Simulation summary

- GeSeS [P2<sub>1</sub>/c], 2/2 superlattice: r²SCAN+D3(BJ) theoretical VBM–CBM gap 1.86 eV
- MgZnSi [P4<sub>2</sub>/mmc], 1/1 superlattice: DFT-HSE06 theoretical VBM–CBM gap 0.00 eV
- YbPdPtPb [P4/mmm], 1 + 1 superlattice: DFT-HSE06 theoretical VBM–CBM gap 0.00 eV
- NiRuAl<sub>3</sub> [Cmme], 2/2 superlattice: DFT-HSE06 theoretical VBM–CBM gap 0.00 eV
- Ti<sub>8</sub>VMo [P4/m], 1/1 superlattice: DFT-PBEsol E<sub>form</sub> 0.02 eV/atom
- Ba2AlGaSn2H2 [P3m1], 2 + 2 superlattice: AM05 (remark: doubtful: it includes the strain energy of another functional's geometry) E<sub>form</sub> -0.57 eV/atom
- Ir<sub>2</sub>SnPb [P-6m2]: SCAN+rVV10 theoretical VBM–CBM gap 0.00 eV
- silver gallium selenide [P-4m2]: DFT-r2SCAN isotropic shear modulus μ (Hill approximation) 18.13 GPa, isotropic Young's modulus in the Voigt–Reuss–Hill (VRH) scheme 49.26 GPa, C11 92.40 GPa, C12 27.80 GPa, C13 49.36 GPa, C33 85.65 GPa